Calculated properties

## Pt2VW in Cmmm
HSE results
remark: without LO-TO splitting
top zone-centre optical mode: 239 1/cm

## AlGaNa2S4 in I-4
DFT-LDA results
remark: without LO-TO splitting
top zone-centre optical mode: 459 1/cm